DFT results

Compound & Space group & System & Method & Remark & Result & experiment \\
\hline
marcasite-type RuSb$_2$ & - & neutral H at an interstitial site, 24-atom cell, Ru-rich growth conditions & PBE & - & E$_f$ 0.47 eV & - \\
In$_3$AsSb$_2$ (11$\bar{2}$0) & P$\bar{3}$m1 & slab thickness = 6.2 Å & r²SCAN & - & work function Φ 4.32 eV & - \\
BN & P$\bar{6}$m2 & 2D slab, 2-layer stack & HSE06@PBE & doubtful & electron affinity 0.96 eV & BN (cubic, F-43m): electron affinity = -0.3 eV \\
ordered Mg$_{0.5}$Zn$_{0.5}$GeO$_3$ & R3 & - & PBEsol & - & E$_{form}$ -1.94 eV per atom & - \\
AlGa$_5$P$_6$ & Cm & - & PBEsol & - & calculated bandgap energy 1.39 eV & - \\
In2HfSiO7 & Cm & - & MACE-MPA-0+D3(BJ) (machine-learned potential) & - & K$_0$ 111 GPa & - \\
Pd$_3$P$_2$S$_8$ & P$\bar{3}$m1 & 2D slab, number of layers: 1 & PBE+D3(BJ) & - & E$_{vac}$ − E$_{VBM}$ 6.37 eV & - \\
Ge2Sc2Se5 & P-3m1 & sheet, 1 layer & rev-vdW-DF2 & - & E$_{form}$ -1.00 eV per atom & - \\
InCuAgPd & P3m1 & - & PBE & - & E$_{form}$ -0.01 eV per atom & - \\
Fe$_6$LiGe$_4$ & R$\bar{3}$m & - & LDA & - & electronic DOS in a window of about ±0.4 eV centered on the Fermi energy 0.799 states/eV per atom; DOS spin polarization near E$_F$ -51.45 %; maximum atom-resolved spin moment 1.611 Bohr magnetons & - \\
Mo$_2$Ti$_2$C$_3$ & R3m & - & PBEsol & - & electronic DOS in a window of about ±0.4 eV centered on the Fermi energy 0.503 states/eV per atom & - \\
zircon-type BNbO$_4$ (110) & - & slab thickness = 8.7 Å & r²SCAN & - & calculated bandgap energy 3.21 eV & - \\
Al4P2AsSb & R3m & (11-20) surface, 4.1 Å film & HSE06 & - & calculated bandgap energy 2.66 eV & - \\
NiCoSi$_4$ (101) & P4/mmm & slab thickness = 6.2 Å & PBE & - & work function Φ 4.86 eV & - \\
Sc5Ga3O12 & R3 & - & r²SCAN & doubtful & hole effective mass m$_h$* harmonically averaged over directions 1.290 m₀ & - \\
MoSSe & P-3m1 & sheet, 2 layers & HSE03 & - & electron affinity 4.50 eV & - \\